Simulation summary

| Compound | Space group | Method | Result |
|---|---|---|---|
| Ca3LaIn4 | R-3m | r2SCAN | spectral reflectance R(λ) at 450 nm 63 %; spectral reflectance R(λ) at 550 nm 62 %; spectral reflectance R(λ) at 633 nm 62 %; spectral reflectance R(λ) at 650 nm 61 % |
| BeGa2La2O7 | No. 113 | r2SCAN | hole effective mass m_h* in the (001) plane 5.4 m0; effective hole mass along the crystallographic c axis 8.4 m0 |
| FeMn4Zr5 | No. 123 | r2SCAN | cell volume per atom 18.6 Å³/atom |
| FMnSbSr | No. 129 | r2SCAN | modulus of rigidity 28.8 GPa; Young's modulus of elasticity 72.4 GPa; transverse contraction ratio 0.26; mass density 5.32 g cm⁻³; bulk modulus 49.3 GPa; Ranganathan–Ostoja-Starzewski anisotropy index 0.45 |